{"compound": "gaseous CFI3⁺", "system": "doublet, rearranged, cation of: fluorotriiodomethane", "method": "ωB97X-D3(BJ)", "zero-point vibrational energy [eV]": 0.235, "lowest harmonic frequency [1/cm]": 95, "highest harmonic frequency [1/cm]": 1168}